{"compound": "surface reaction Ti(CH₃CH(CH₃)O)(NH₃)(ads) → Ti(NH₃)(ads) + CH₃CH(CH₃)O(ads) on TiN(100) with mixed N/Ti termination", "method": "harmonic transition-state theory on rev-vdW-DF2", "remark": "this method missed its lab check on barriers; a lower minimum than the products' lies just after the saddle", "log10 of the reverse rate constant in s⁻¹ at 300 °C, per site at unit coverages": 13.1}
{"compound": "gaseous SiMe3(OCH2CF3)", "method": "PBE0-D3(BJ)", "r(Si-C) between the central atom and the ligand [angstrom]": 1.862, "r(Si-O) between the central atom and the ligand [angstrom]": 1.670, "q_IAO of the central Si [e]": 1.39, "q_Bader(Si), central atom [e]": 2.96}
{"compound": "the gas-phase ion-pair formation e⁻ + GaMe2(SiMe3) → GaMe(SiMe3)⁺ + CH3⁻ + e⁻", "method": "PBE0-D3(BJ)//ωB97X-D3(BJ)", "remark": "not checked against measurements", "reaction threshold energy from thermochemistry at 0 K [eV]": 8.53}
{"compound": "BOH(ads) → OH(ads) + B(ads) on the Mo(110) surface", "method": "RPBE//rev-vdW-DF2", "remark": "not checked against measurements", "ΔE_r (each adsorbed species calculated separately) [eV]": 0.30}
{"compound": "Pca2₁ Hf₀.₅Zr₀.₅O₂ with 3.12% Mg on cation sites, compensated by vacancies on 1.56% of O sites", "system": "(111) film, +2% biaxial strain, Zr₁₆Hf₁₅MgO₆₃ SQS cell, homogeneous polarization switching via the tetragonal phase", "method": "r²SCAN+rVV10", "remark": "this method missed its lab check; real films switch at far lower fields", "intrinsic coercive field from the maximum slope of the switching path, forward [MV/cm]": 9.5, "homogeneous-switching coercive field from the path's steepest slope, backward [MV/cm]": 5.7}
{"compound": "tin-doped 3C-SiC (F-43m) with [Sn_Si] = 4.5×10²⁰ cm⁻³ (0.926% of that sublattice)", "system": "r2SCAN cell size and shape kept as before doping, periodically spaced neutral dopants, local point group -43m", "method": "DFT-r2SCAN", "remark": "not checked against measurements", "mean nearest-neighbour distance of tin [angstrom]": 2.090, "Sn off-center displacement [angstrom]": 0.00, "average first-nearest-neighbor (1NN) distance at the host site prior to substitution [angstrom]": 1.887}
{"compound": "H⁻ formation from gaseous InH₂(NH₂) by electron-induced ion-pair dissociation, leaving InH(NH₂)⁺", "method": "B2GP-PLYP-D3(BJ)//ωB97X-D3(BJ)", "remark": "not checked against measurements; a structure keeps a stray imaginary mode", "reaction threshold energy from thermochemistry at 0 K [eV]": 9.07}
{"compound": "InGaZnO₄ in a low-density amorphous state at 5.53 g/cm³", "system": "Zn atom (bonded to 3 O and 1 H; to 3 O without the defect; 1.72 Å from the defect) at interstitial H (charge -1; as H on metal; nearest metals Zn at 1.7 Å, Zn at 1.7 Å, Ga at 3.3 Å, Zn at 3.5 Å and In at 3.7 Å)", "method": "LAK on r²SCAN geometries", "remark": "such values missed their lab check; a learned potential made the glass; usually not the lowest form at this charge", "⁶⁷Zn quadrupole coupling C_Q (eQV_zz/h) [MHz]": -15.2}
{"compound": "polar orthorhombic (Pca21) ZrO2 with Ba on 3.12% of the cation sites and compensating vacancies on 1.56% of the O sites", "system": "(001) film at +3% biaxial strain, one quasi-random Zr31BaO63 cell", "method": "r²SCAN+rVV10", "remark": "not checked against measurements", "a lattice parameter [angstrom]": 5.450, "cell parameter b [angstrom]": 5.214, "c [angstrom]": 5.030}
{"compound": "the reaction Cu(CF3C(O)CC(CF3)O)* → Cu* + CF3C(O)CC(CF3)O* on Cu(111)", "method": "r²SCAN+rVV10//rev-vdW-DF2", "remark": "the same calculation in rev-vdW-DF2 missed its lab check; the top lies below the separated reactants or products", "forward activation barrier from the adsorbed reactant [eV]": 0.24}
{"compound": "bare W(110) substrate", "system": "ordered monolayer of the thiol C10H5F17S (R-SH → RS* + ½ H2, R = 1H,1H,2H,2H-perfluorodecyl)", "method": "rev-vdW-DF2", "remark": "not checked against measurements; a small difference, which magnifies errors", "ΔE_rxn per additional molecule for a coverage change from 2.36 to 2.83 nm⁻² (exothermic if negative) [eV]": -2.7, "ΔE_rxn per additional molecule for a coverage change from 2.83 to 3.54 nm⁻² (exothermic if negative) [eV]": -2.9}
{"compound": "a-InGaZnO (In:Ga:Zn = 1:3:2)", "system": "Ga atom (with a share of the trapped electrons; neighbours O at 1.83, 1.86 and 1.92 Å; nearest metal Ga at 2.40 Å; 1.61 Å from the defect) at an O vacancy holding one H (charge -1; as H on metal; the missing O was bonded to 3 Ga; nearest metals Ga at 1.6 Å, Ga at 1.8 Å, Ga at 2.1 Å, Ga at 3.4 Å and Ga at 3.6 Å)", "method": "r²SCAN ΔSCF", "remark": "not checked against measurements; a learned potential made the glass; metals trap two of the electrons, and in HSE06 such forms are almost never as stable as charge +1; without the cell's charged background, about 0.2 eV higher per unit of positive charge", "Ga 2p BE shift vs. mean Ga BE of the defect-free film [eV]": -0.95}
{"compound": "Al substitutional at the S site of freestanding single-layer 2H-WS₂", "method": "r²SCAN+rVV10 + SOC", "remark": "its spin or shape changed in this method; such values missed their lab check", "(+1/0) defect level above the top of the valence band [eV]": 0.03, "(+1/0) defect level below the bottom of the conduction band [eV]": 1.69, "absolute (+1/0) transition level (vacuum level = 0) [eV]": -5.70, "(0/−1) defect level above the top of the valence band [eV]": 1.19, "(0/−1) defect level below the bottom of the conduction band [eV]": 0.52, "absolute (0/-1) transition level (vacuum level = 0) [eV]": -4.53}
{"compound": "w-AlN", "system": "oxygen replacing nitrogen, charge +1, atom: Al with 3 N at 1.86 to 1.87 Å and 1 O at 1.95 Å, 2.0 Å from the defect", "method": "PBEsol ΔSCF on r²SCAN geometries", "remark": "such values missed their lab check, which had only other elements", "Al 2p binding energy shift with respect to the pristine bulk [eV]": 1.14}
{"compound": "amorphous Si3N4 with 4.3 NH2 and 4.3 NH per nm² versus amorphous SiO2 with 4.1 OH per nm²", "system": "initial uptake of tricarbonyl(trimethylenemethane)ruthenium after the inhibitor trimethoxy(propyl)silane (100 Pa; a full layer wherever it stays), precursor at 10 Pa", "method": "transition-state theory on ωB97M-V//r²SCAN+rVV10 (no better than guessing on published processes)", "remark": "r2SCAN+rVV10 missed its lab check on sticking probabilities; first steps on ideal surfaces, not a film's selectivity; one patch of a glass that a learned potential made; the limits are for a further step that takes 1 s or no time; the reference surface relaxed to a lower form; the slab has a lower form; this approach missed its lab check on selectivity", "lower bound on log₁₀(r_Si₃N₄/r_SiO₂) at 150 °C": -6.0, "lower bound on log₁₀(r_Si₃N₄/r_SiO₂) at 250 °C": -5.3, "lower bound on log₁₀(r_Si₃N₄/r_SiO₂) at 350 °C": -5.0, "upper limit of log10 of the uptake rate on Si₃N₄ over that on SiO₂ at 150 °C": -4.7, "upper limit of log10 of the uptake rate on Si₃N₄ over that on SiO₂ at 250 °C": -2.6, "upper limit of log10 of the uptake rate on Si₃N₄ over that on SiO₂ at 350 °C": 0.0}
{"compound": "CH₂OH(ads) → HCHO(ads) + H(ads) on Si-terminated Mo₃Si(110)", "method": "rev-vdW-DF2", "remark": "this method missed its lab check", "forward activation barrier from the adsorbed reactant [eV]": 0.78}
{"compound": "Mg at the (10-12)[1-210] symmetric tilt grain boundary in hcp Ru", "system": "one solute atom per 0.69 nm²", "method": "DFT-r2SCAN", "remark": "only its sign was checked against measurements", "Rice-Wang ΔW_sep per solute, most favorable free-surface site on either side of the fracture (< 0 embrittling) [eV]": -1.75, "solute-induced change in work of separation, with the solute at its most stable site on either fracture surface [J m-2]": -0.41}
{"compound": "the reaction Al(N(CH3)2)2Cl* → Al(N(CH3)2)2* + Cl* on Al-terminated RuAl(100)", "method": "rev-vdW-DF2", "remark": "this method puts whole depositions too far uphill", "ΔE_r (each adsorbed species calculated separately) [eV]": 0.55}
{"compound": "CH2CCH2 adsorbed on Al/Rh-terminated RhAl(110)", "method": "optB88-vdW//rev-vdW-DF2", "remark": "the same calculation in rev-vdW-DF2 missed its lab check", "adsorption energy (negative values indicate binding) [eV]": -1.57, "energy of formation from CH₄(g) and H₂(g) [eV]": 3.07}
{"compound": "O vacancy holding one H in amorphous In-Zn oxide (In:Zn = 1:1)", "system": "mean over 3 sites with 2×In + 1×Zn around each", "method": "DFT-HSE06", "remark": "a learned potential made the glass; not checked against measurements", "reaction energy of H₂ gas with the vacancy to fill it, per H atom, charge 0 empty and +1 filled, Fermi level at the conduction band edge (CBM), negative if favorable [eV]": -0.36, "reaction energy of H₂ gas with the vacancy to fill it, per H atom, charge +2 empty and +1 filled, Fermi level at the conduction band edge (CBM), negative if favorable [eV]": -0.32}
{"compound": "SiCl₂(ads) on the mixed Sc–Si termination of ScSi(010) (unit cell edges c < a < b)", "method": "detailed balance with unit sticking on optB88-vdW//rev-vdW-DF2", "remark": "the same calculation in rev-vdW-DF2 missed its lab check on binding energies", "log10(k_d/s⁻¹) for desorption at 200 °C": -17.5, "log10(k_d/s⁻¹) for desorption at 300 °C": -11.6, "log10(k_d/s⁻¹) for desorption at 400 °C": -7.5}
{"compound": "2H-MoTe2", "space_group": "P63/mmc", "system": "Y on Mo's site", "method": "r²SCAN+rVV10 with HSE06 band edges", "remark": "the carriers may be the host's own; less sure for a partly filled d or f shell; this method missed its lab check", "(0/−1) defect level above the top of the valence band [eV]": 0.47, "(0/−1) defect level below the bottom of the conduction band [eV]": 0.72, "(−1/−2) defect level above the top of the valence band [eV]": 0.80, "(−1/−2) defect level below the bottom of the conduction band [eV]": 0.39}
{"compound": "bare GaN(0001)-2×2 surface with Ga adatoms", "system": "neutral Sc atom on Ga's site, surface supercell of 1.05 nm²", "method": "RPBE//r²SCAN+rVV10", "remark": "r2SCAN+rVV10 missed its lab check", "segregation energy from the fifth atomic layer to an adatom's place (negative if favourable) [eV]": 2.55, "segregation energy from the fifth atomic layer to the top atomic layer (a site that bears an adatom) (negative if favourable) [eV]": 0.25, "segregation energy from the fifth atomic layer to the top atomic layer (a threefold site) (negative if favourable) [eV]": -0.67, "ΔE_seg from the 5th to the 3rd atomic layer (negative favours segregation) [eV]": -0.07}
{"compound": "Ni-for-Si substitution at the (101) twin interface in MnP-type NiSi", "system": "one antisite atom per 1.01 nm²", "method": "DFT-PBEsol", "remark": "not checked against measurements; the fracture surfaces are metastable", "segregation energy at the free surface minus that at the interface per antisite atom (both negative if bound), with the antisite atom in its as-cleaved surface site [eV]": -0.50}